1. LuTaN2O in P4mm, external pressure of 10 GPa: PBEsol bulk modulus 191 GPa